Simulation summary

Crystal	Case	Method	Remark	Result
bilayer of GaSe-type Ga2SSe (S-Ga-Ga-Se from the bottom) on SnS2 in AbC CbbC stacking	sites lettered from the bottom, anions in capitals, strained to a common lattice	r2SCAN+rVV10	not checked against measurements	energy relative to AbC AccA stacking 69.81 meV per unit cell; interlayer spacing between the facing atomic planes 3.795 Å; electrostatic potential step (vacuum above minus below) 236.3 mV
antiparallel GaSe-type AlSe/ZrS$_{2}$ heterobilayer (AlSe on top) in AbC/BaaB stacking	sites lettered from the bottom, anions in capitals, strained to a common lattice	rev-vdW-DF2	not checked against measurements; sensitive to the choice of valence shells	energy relative to AbC AccA stacking 14.99 meV per unit cell; interlayer spacing between the facing atomic planes 3.157 Å
antiparallel bilayer of GaSe-type AlS on PtS2 with its upper layer shifted 7/12 of the cell's long diagonal from AbC CbbC stacking	sites lettered from the bottom, anions in capitals, strained to a common lattice, AbC AccA is at 1/3	r2SCAN+rVV10	not checked against measurements	energy relative to AbC AccA stacking 9.56 meV per unit cell; interlayer spacing between the facing atomic planes 3.186 Å; electrostatic potential step (vacuum above minus below) 142.4 mV